First-principles data

Task: estimate the r2SCAN result for ThNi2Sn2 [P4/nmm].
Answer: unscreened Drude ħω_p 4.21 eV, unscreened plasma energy (minimum over polarisation directions) 3.78 eV, lowest plasmon energy 14.86 eV, −ε1/ε2 at 633 nm 0.01, percentage of solar radiation absorbed by an opaque slab 47 % and visible light transmittance of a 10 nm film 31 %

Task: estimate the r2SCAN result for La2RhAuGa [P2_1/m].
Answer: unscreened Drude ħω_p 2.97 eV, unscreened plasma energy (minimum over polarisation directions) 2.46 eV, lowest plasmon energy 12.48 eV, −ε1/ε2 at 633 nm 0.03, percentage of solar radiation absorbed by an opaque slab 43 % and visible light transmittance of a 10 nm film 27 %

Q: What does r2SCAN give for Sc3CoGa3Sn2 [P-62m]?
A: The unscreened Drude ħω_p is 3.03 eV, the unscreened plasma energy (minimum over polarisation directions) is 2.79 eV, the lowest plasmon energy is 14.74 eV, the percentage of solar radiation absorbed by an opaque slab is 48 %, the visible light transmittance of a 10 nm film is 19 % and the width of the hyperbolic region is 0.00 eV.

Q: What does r2SCAN give for Pd6Pt2Sn [C2/m]?
A: The unscreened Drude ħω_p is 4.90 eV, the unscreened plasma energy (minimum over polarisation directions) is 4.25 eV, the −ε1/ε2 at 633 nm is 0.65, the percentage of solar radiation absorbed by an opaque slab is 30 %, the visible light transmittance of a 10 nm film is 23 % and the width of the hyperbolic region is 0.00 eV.

Q: What does r2SCAN give for Ba2AgZn6Al [C2/m]?
A: The unscreened Drude ħω_p is 3.19 eV, the unscreened plasma energy (minimum over polarisation directions) is 2.47 eV, the lowest plasmon energy is 10.22 eV, the −ε1/ε2 at 633 nm is 0.78, the percentage of solar radiation absorbed by an opaque slab is 35 % and the visible light transmittance of a 10 nm film is 29 %.

Q: What does r2SCAN give for Ti3Mn2Ag [P4/mmm]?
A: The unscreened Drude ħω_p is 3.48 eV, the unscreened plasma energy (minimum over polarisation directions) is 3.43 eV, the lowest plasmon energy is 11.10 eV, the percentage of solar radiation absorbed by an opaque slab is 42 %, the visible light transmittance of a 10 nm film is 12 % and the width of the hyperbolic region is 0.00 eV.

Task: estimate the r2SCAN result for LaZrNi2As2 [P-3m1].
Answer: unscreened Drude ħω_p 3.29 eV, unscreened plasma energy (minimum over polarisation directions) 2.64 eV, lowest plasmon energy 15.47 eV, percentage of solar radiation absorbed by an opaque slab 54 %, visible light transmittance of a 10 nm film 33 % and width of the hyperbolic region 0.00 eV

Q: What does r2SCAN give for SrAuZn2Sn [I4mm]?
A: The unscreened Drude ħω_p is 5.36 eV, the unscreened plasma energy (minimum over polarisation directions) is 4.99 eV, the lowest plasmon energy is 11.15 eV, the percentage of solar radiation absorbed by an opaque slab is 41 %, the visible light transmittance of a 10 nm film is 19 % and the width of the hyperbolic region is 0.00 eV.

Task: estimate the r2SCAN result for Ba3Pd2Al9 [Immm].
Answer: unscreened Drude ħω_p 3.32 eV, unscreened plasma energy (minimum over polarisation directions) 3.02 eV, lowest plasmon energy 11.63 eV, percentage of solar radiation absorbed by an opaque slab 44 %, visible light transmittance of a 10 nm film 22 % and width of the hyperbolic region 0.00 eV

Q: What does r2SCAN give for SrLa5In6 [Immm]?
A: The unscreened Drude ħω_p is 3.09 eV, the lowest plasmon energy is 11.54 eV, the −ε1/ε2 at 633 nm is 0.19, the percentage of solar radiation absorbed by an opaque slab is 40 %, the visible light transmittance of a 10 nm film is 22 % and the width of the hyperbolic region is 0.00 eV.

Q: What does r2SCAN give for Zr4C3Sb [P6_3/mmc]?
A: The unscreened Drude ħω_p is 4.17 eV, the unscreened plasma energy (minimum over polarisation directions) is 2.87 eV, the lowest plasmon energy is 19.43 eV, the −ε1/ε2 at 633 nm is 0.19, the percentage of solar radiation absorbed by an opaque slab is 44 % and the visible light transmittance of a 10 nm film is 32 %.

Q: What does r2SCAN give for BiPdSnO6 [P-31c]?
A: The unscreened Drude ħω_p is 1.93 eV, the unscreened plasma energy (minimum over polarisation directions) is 1.83 eV, the lowest plasmon energy is 0.74 eV, the transparency window width above the plasmon energy is 0.00 eV, the percentage of solar radiation absorbed by an opaque slab is 74 % and the visible light transmittance of a 10 nm film is 57 %.

Q: What does r2SCAN give for Y5Rh6Zn [Immm]?
A: The unscreened Drude ħω_p is 3.67 eV, the unscreened plasma energy (minimum over polarisation directions) is 3.29 eV, the lowest plasmon energy is 11.81 eV, the −ε1/ε2 at 633 nm is 0.35, the percentage of solar radiation absorbed by an opaque slab is 41 % and the visible light transmittance of a 10 nm film is 39 %.

Task: estimate the r2SCAN result for ZrRhGa [Pnma].
Answer: unscreened Drude ħω_p 2.84 eV, unscreened plasma energy (minimum over polarisation directions) 2.72 eV, lowest plasmon energy 16.88 eV, percentage of solar radiation absorbed by an opaque slab 45 %, visible light transmittance of a 10 nm film 23 % and width of the hyperbolic region 0.00 eV

Task: estimate the r2SCAN result for La3Al4Si2 [C2/m].
Answer: unscreened Drude ħω_p 3.16 eV, unscreened plasma energy (minimum over polarisation directions) 2.50 eV, lowest plasmon energy 13.39 eV, −ε1/ε2 at 633 nm 0.10, percentage of solar radiation absorbed by an opaque slab 47 % and visible light transmittance of a 10 nm film 31 %

Q: What does r2SCAN give for CaNi4Zn [F-43m]?
A: The unscreened Drude ħω_p is 3.35 eV, the lowest plasmon energy is 9.60 eV, the −ε1/ε2 at 633 nm is 0.57, the percentage of solar radiation absorbed by an opaque slab is 35 %, the visible light transmittance of a 10 nm film is 26 % and the absorptive part ε2 of the interband dielectric function averaged from 800 to 2500 nm is 49.

Q: What does r2SCAN give for BaIr2Sn2 [P4/nmm]?
A: The unscreened Drude ħω_p is 3.40 eV, the unscreened plasma energy (minimum over polarisation directions) is 1.86 eV, the lowest plasmon energy is 11.99 eV, the −ε1/ε2 at 633 nm is 0.04, the percentage of solar radiation absorbed by an opaque slab is 42 % and the visible light transmittance of a 10 nm film is 29 %.

Q: What does r2SCAN give for Re3Pd [P63/mmc]?
A: The unscreened Drude ħω_p is 4.93 eV, the unscreened plasma energy (minimum over polarisation directions) is 4.20 eV, the lowest plasmon energy is 14.22 eV, the percentage of solar radiation absorbed by an opaque slab is 39 %, the visible light transmittance of a 10 nm film is 9 % and the width of the hyperbolic region is 0.00 eV.

Q: What does r2SCAN give for Ba3Ag2Sn4 [C2/m]?
A: The unscreened Drude ħω_p is 2.43 eV, the unscreened plasma energy (minimum over polarisation directions) is 1.28 eV, the lowest plasmon energy is 10.19 eV, the percentage of solar radiation absorbed by an opaque slab is 57 %, the visible light transmittance of a 10 nm film is 35 % and the width of the hyperbolic region is 0.00 eV.

Task: estimate the r2SCAN result for Ta5Ga3 [I4/mcm].
Answer: unscreened Drude ħω_p 3.61 eV, unscreened plasma energy (minimum over polarisation directions) 3.20 eV, lowest plasmon energy 19.90 eV, percentage of solar radiation absorbed by an opaque slab 47 %, visible light transmittance of a 10 nm film 25 % and width of the hyperbolic region 0.00 eV

Q: What does r2SCAN give for HfRhIrPt [Pmmm]?
A: The unscreened Drude ħω_p is 5.47 eV, the unscreened plasma energy (minimum over polarisation directions) is 5.24 eV, the lowest plasmon energy is 13.67 eV, the percentage of solar radiation absorbed by an opaque slab is 43 %, the visible light transmittance of a 10 nm film is 27 % and the width of the hyperbolic region is 0.00 eV.

Q: What does r2SCAN give for Zr4PdN2 [Cmcm]?
A: The unscreened Drude ħω_p is 3.31 eV, the unscreened plasma energy (minimum over polarisation directions) is 2.25 eV, the lowest plasmon energy is 15.11 eV, the percentage of solar radiation absorbed by an opaque slab is 45 %, the visible light transmittance of a 10 nm film is 30 % and the width of the hyperbolic region is 0.00 eV.

Task: estimate the r2SCAN result for Ho3Cu4Sn4 [Immm].
Answer: unscreened Drude ħω_p 3.20 eV, unscreened plasma energy (minimum over polarisation directions) 2.53 eV, lowest plasmon energy 14.35 eV, percentage of solar radiation absorbed by an opaque slab 49 %, visible light transmittance of a 10 nm film 24 % and width of the hyperbolic region 0.00 eV

Q: What does r2SCAN give for HfRuSn [P-62m]?
A: The unscreened Drude ħω_p is 1.39 eV, the unscreened plasma energy (minimum over polarisation directions) is 1.33 eV, the lowest plasmon energy is 17.48 eV, the percentage of solar radiation absorbed by an opaque slab is 51 %, the visible light transmittance of a 10 nm film is 17 % and the width of the hyperbolic region is 0.00 eV.